First-principles data

Task: estimate the PBEsol result for monoclinic ordered Ga₁.₅In₀.₅NAs [Pm].
Answer: D(E) averaged from about 0.2 eV below to about 0.2 eV above E_F 0.128 states/eV per atom